| Crystal | System | Method | Remark | Binding energy relative to interstitial H 5.5 Å into amorphous InGa<sub>3</sub>Zn<sub>2</sub>O<sub>8</sub>, bound positive, Fermi level at the amorphous InGa<sub>3</sub>Zn<sub>2</sub>O<sub>8</sub> valence band edge [eV] | Binding energy relative to interstitial H 5.5 Å into amorphous InGa<sub>3</sub>Zn<sub>2</sub>O<sub>8</sub>, bound positive, midgap Fermi level of amorphous InGa<sub>3</sub>Zn<sub>2</sub>O<sub>8</sub> [eV] |
|---|---|---|---|---|---|
| N on O's site with added H near the interface of amorphous Al2O3 on amorphous InGa3Zn2O8 | 6.3 Å into the amorphous InGa3Zn2O8 from interface 1 | DFT (r2SCAN) | one site in one model; includes a wider rearrangement of the stack; an unsure charge correction; the passivant doesn't stay bonded at the defect; not checked against measurements | -0.33 | -0.10 |